At the Boltzmann equation in r2SCAN+rVV10 level, Rb8In27Sb19 (R3, rhombohedral) (temperature: 150) shows an average lattice thermal conductivity at 150 K from the Boltzmann transport equation with r2SCAN of 0.73 W/(m K), a lowest directional κL at 150 K (r2SCAN, phonon BTE) of 0.71 W/(m K), a max-to-min anisotropy ratio of the phonon thermal conductivity at 150 K from r²SCAN BTE calculations of 1.07, an average frequency-normalised phonon linewidth at 150 K (Boltzmann transport, r2SCAN) of 1.88 % and a wave-like tunneling fraction of the lattice thermal conductivity at 150 K from the Boltzmann transport equation with r2SCAN of 16.98 %.